Crystal & Space group & Method & Valence-band DOS effective mass m_d* from HSE06 [mₑ] \\
\hline
Tl3In5Se8 & P422 & HSE06 with spin-orbit coupling where it matters, at 300 K & 0.65 \\
CdBeS2 & I-42d, No. 122 & HSE06 with spin-orbit coupling where it matters, at 300 K & 0.90 \\
orthorhombic ZnSiN2 & Pna21, No. 33 & HSE06 with spin-orbit coupling where it matters, at 300 K & 3.52 \\
chalcopyrite MgGeAs2 & - & HSE06 with spin-orbit coupling where it matters, at 300 K & 0.31 \\
InS & Pnnm, No. 58 & HSE06 with spin-orbit coupling where it matters, at 300 K & 1.00 \\